Calculated properties

Q: What does PBEsol on HSE06 geometries give for a pair made of the F interstitial and In-site Zr in bixbyite indium oxide (charge +1, spin 1/2, on the In site with 6 O at a mean 2.19 Å, about C1 symmetry, nucleus: In with 6 O at 2.11 to 2.24 Å, 4.62 Å from the atom with the most spin) (remark: a lower, rearranged state exists)?
A: The ¹¹⁵In nuclear quadrupole coupling constant is 98.4 MHz and the net unpaired spin inside the atomic Voronoi polyhedron is 0.002 electrons.